Computed values

indium gallium aluminum arsenide InGa2AlAs4 (space group #115)
functional: PW91
theoretical E_g: 0.19 eV